Computed values

According to DFT-LDA, the (0 1 0) surface of ordered HfZr₀.₅Ti₀.₅N (space group Amm2, no. 38) (t_film = 15.0 Å) has a computed E_g of 0.0 eV.